Simulation summary

According to PBEsol ΔSCF on r2SCAN+rVV10 geometries, a surface O atom (bonded to O and 3 Hf; 3.4 Å below the adsorbate-free surface's top heavy atom) beside reacted F2 (split into 2 × F (on Hf)) on hydroxylated monoclinic HfO2(001), with 7.6 bridging OH per nm² (coverage 0.95 per nm²) (remark: its lab check passed, but had no case like this; other products may be lower; less sure, as electrons probably drifted into a level that the hole pulls down) has an O 1s BE (vs. E_vac of the adsorbate-free surface, one-point calibration to experiment) of 538.01 eV and an O 1s core-level shift with respect to the substrate line of 2.60 eV.